First-principles data

## chalcopyrite BeSiAs$_2$
r²SCAN results
formation enthalpy: -0.3 eV atom⁻¹

## monoclinic Ag2RhHfO5 (space group C2/m)
r²SCAN results
formation enthalpy: -1.5 eV atom⁻¹

## HoTi$_3$Sn (space group P$\bar{3}$, trigonal)
r²SCAN results
formation enthalpy: -0.1 eV atom⁻¹

## ZnRh2O5 (space group Pmn21)
r²SCAN results
formation enthalpy: -1.1 eV atom⁻¹

## In$_2$RuMoSe$_6$ (space group P$\bar{1}$, triclinic)
r2SCAN+rVV10 results
formation enthalpy: -0.6 eV atom⁻¹

## Hf$_4$CrC$_5$ (space group I4/m, tetragonal)
r²SCAN results
formation enthalpy: -0.8 eV atom⁻¹

## IrSb$_2$O$_5$ (space group Cc, monoclinic)
r2SCAN+rVV10 results
formation enthalpy: -1.3 eV atom⁻¹

## MnFeB (space group C2/c, monoclinic)
r²SCAN results
formation enthalpy: -0.2 eV atom⁻¹

## Ni$_2$Au (space group P6/mmm, hexagonal)
r²SCAN results
formation enthalpy: 0.2 eV atom⁻¹

## CdMoTe$_2$ (space group Cm, monoclinic)
r2SCAN+rVV10 results
formation enthalpy: -0.3 eV atom⁻¹

## Sr$_2$ON$_2$ (space group I4$_1$/amd, tetragonal)
HSE results
formation enthalpy: -1.3 eV atom⁻¹

## orthorhombic YCoO$_3$
HSE results
formation enthalpy: -2.5 eV atom⁻¹

## BiRhO$_3$ (space group Cmcm, orthorhombic)
r2SCAN+rVV10 results
formation enthalpy: -1.2 eV atom⁻¹

## Zn$_2$GaSbN$_4$ (space group I$\bar{4}$, tetragonal)
r²SCAN results
formation enthalpy: -0.2 eV atom⁻¹

## LaYMn$_2$As$_2$Te$_2$ (space group Pmm2, orthorhombic)
r2SCAN+rVV10 results
formation enthalpy: -1.2 eV atom⁻¹

## PdHf$_2$O$_5$ (space group P$\bar{1}$, triclinic)
r²SCAN results
formation enthalpy: -2.9 eV atom⁻¹